DFT results

amorphous SiO2 with 4.1 OH per nm², reaction O-Si(nPr)Cl2* + H2O → O-Si(nPr)Cl(OH)* + HCl (co-reactant's ligand exchange; following O-H* + Si(nPr)Cl3 → O-Si(nPr)Cl2* + HCl; the grafted Si is bonded to one O of the surface), 1.45 nm² cell | ωB97M-V//r²SCAN+rVV10 (remark: r2SCAN+rVV10 missed its lab check on barriers; a lower path may exist; one patch of a glass that a learned potential made) | activation barrier (from the adsorbed state) 0.83 eV | transition-state energy (relative to the separated reactants) 0.31 eV | reverse barrier (from the adsorbed products) 0.66 eV
otherwise H-covered Si(110), reaction SiH2CH3* → SiH* + CH4(g) (elimination from an adsorbed fragment; the group's CH3 leaves with one of its own H atoms) at two bonded surface atoms (Si-SiH2CH3 and Si-H), 1.25 nm² cell | RPBE//r²SCAN+rVV10 (remark: not checked against measurements) | activation barrier (from the start of the path) 2.62 eV | reverse barrier (from the adsorbed products) 1.07 eV